{"formula": "intermetallic Nb₃Ag₅", "sg": "P4/nmm", "xc": "r²SCAN", "magnetic moment [μ_B/atom]": 0.00}
{"formula": "copper iron indium oxide (CuFeIn₂O₅)", "sg": "P-6m2", "xc": "r2SCAN+U+rVV10", "magnetic moment [μ_B/atom]": 0.00}
{"formula": "InReO4", "sg": "I41md", "xc": "r²SCAN", "magnetic moment [μ_B/atom]": 0.00}
{"formula": "barium tantalum oxide (Ba₂TaO₅)", "sg": "P1", "xc": "r²SCAN", "remark": "the magnetic order is undecided", "magnetic moment [μ_B/atom]": 0.03}
{"formula": "intermetallic Co₃Cu₅", "sg": "P-3m1", "xc": "r²SCAN", "remark": "the magnetic order is undecided", "magnetic moment [μ_B/atom]": 0.69}
{"formula": "NaAl22As13Te14", "sg": "F-43m", "xc": "HSE06", "magnetic moment [μ_B/atom]": 0.00}
{"formula": "titanium molybdenum arsenide (Ti₂MoAs₅)", "sg": "C2/m", "xc": "r2SCAN+rVV10", "magnetic moment [μ_B/atom]": 0.00}
{"formula": "Cu5C2S", "sg": "P3", "xc": "r²SCAN", "magnetic moment [μ_B/atom]": 0.00}
{"formula": "zirconium tungsten nitride (Zr₂WN₄)", "sg": "P6₃/mmc", "xc": "r²SCAN", "remark": "the magnetic order is undecided", "magnetic moment [μ_B/atom]": 0.00}
{"formula": "Bi2ZnZrO6", "sg": "P21", "xc": "r²SCAN", "magnetic moment [μ_B/atom]": 0.00}
{"formula": "copper vanadium oxide (Cu₄VO₄)", "sg": "I-4m2", "xc": "r2SCAN+U", "magnetic moment [μ_B/atom]": 0.00}
{"formula": "hafnium zirconium carbide (Hf₇ZrC₈)", "sg": "Fm-3m", "xc": "r²SCAN", "magnetic moment [μ_B/atom]": 0.00}
{"formula": "intermetallic AgGaSn₂Bi₄", "sg": "R3m", "xc": "r2SCAN+rVV10", "magnetic moment [μ_B/atom]": 0.00}
{"formula": "titanium tungsten nitride (TiWN₃)", "sg": "R32", "xc": "r²SCAN", "magnetic moment [μ_B/atom]": 0.00}
{"formula": "intermetallic ScNbTcIn", "sg": "I-4m2", "xc": "r²SCAN", "magnetic moment [μ_B/atom]": 0.15}
{"formula": "barium scandium oxide (BaSc₂O₄)", "sg": "Fd-3m", "xc": "PBEsol", "magnetic moment [μ_B/atom]": 0.00}
{"formula": "Zn2GaMoO5", "sg": "P3m1", "xc": "r²SCAN", "magnetic moment [μ_B/atom]": 0.00}
{"formula": "CaPt3P2F2", "sg": "P1", "xc": "r²SCAN", "magnetic moment [μ_B/atom]": 0.00}
{"formula": "lanthanum thorium protactinium oxide (La₃Th₃PaO₁₃)", "sg": "R3", "xc": "r²SCAN", "magnetic moment [μ_B/atom]": 0.00}
{"formula": "Mn2Co2Al4B", "sg": "P4/mmm", "xc": "r²SCAN", "magnetic moment [μ_B/atom]": 0.51}
{"formula": "Pb₃InSe₃Br", "sg": "Pm-3m", "xc": "r2SCAN+rVV10", "magnetic moment [μ_B/atom]": 0.00}
{"formula": "GeW2S6", "sg": "P-6m2", "xc": "r2SCAN+rVV10", "magnetic moment [μ_B/atom]": 0.00}
{"formula": "MgAlPO", "sg": "Imm2", "xc": "r2SCAN+rVV10", "magnetic moment [μ_B/atom]": 0.00}
{"formula": "cyclododecasulfur (sulfur)", "xc": "HSE06+D3", "magnetic moment [μ_B/atom]": 0.00}
{"formula": "titanium tritelluride", "sg": "P2₁/m", "xc": "r2SCAN+rVV10", "magnetic moment [μ_B/atom]": 0.00}
{"formula": "niobium palladium carbide (Nb₃Pd₄C₃)", "sg": "P-3", "xc": "r²SCAN", "magnetic moment [μ_B/atom]": 0.00}
{"formula": "FePdPtCr₂Te₄", "sg": "P3m1", "xc": "r²SCAN", "remark": "the magnetic order is undecided", "magnetic moment [μ_B/atom]": 0.31}
{"formula": "lithium iron fluoride (Li₂FeF₄)", "sg": "P-42m", "xc": "r2SCAN+U", "remark": "the magnetic order is undecided", "magnetic moment [μ_B/atom]": 0.00}
{"formula": "SrSmCrRuO₆", "sg": "P2/c", "xc": "r²SCAN", "remark": "4f moments left out", "magnetic moment [μ_B/atom]": 0.00}
{"formula": "Ca13Zr6O18", "sg": "R-3", "xc": "r²SCAN", "magnetic moment [μ_B/atom]": 0.00}
{"formula": "indium gallium vanadium oxide (InGaV₂O₆)", "sg": "P2/c", "xc": "r2SCAN+U", "magnetic moment [μ_B/atom]": 0.00}
{"formula": "Mg7B", "sg": "C2/m", "xc": "r²SCAN", "magnetic moment [μ_B/atom]": 0.00}